r2SCAN on HSE06 geometries gives a N-for-O substitution next to a N-for-O substitution in cubic yttria (charge -1, spin 1/2, about C2 symmetry, nucleus: Y with 5 O at 2.24 to 2.37 Å and 1 N at 2.28 Å, 2.28 Å from the atom with the most spin, mean of 2 alike) (remark: this charge is never the stable one; the isotropic part lacks core polarization) an isotropic HFCC of ⁸⁹Y of 3.86 MHz and an anisotropic ⁸⁹Y hyperfine parameter b (A∥ = a + 2b) of -0.32 MHz.